Calculated properties

r²SCAN+rVV10 predicts that Si$_{34.4}$Ba$_{6.1}$O$_{28.6}$N$_{30.9}$ glass (remark: a learned potential made the glass) has an optical relative permittivity ε$_{opt}$ of 3.09 and a zero-frequency dielectric constant of 8.08.
r²SCAN+rVV10 predicts that amorphous Sn56Zn44 oxide (remark: a learned potential made the glass) has a Cahill-Pohl lower limit to the thermal conductivity at room temperature of 0.99 W/mK, a high-temperature amorphous limit of thermal conductivity (Cahill–Pohl) of 1.1 W/mK, a longitudinal sound velocity v$_{l}$ of 5.36 km/s and a S-wave velocity of 2.72 km/s.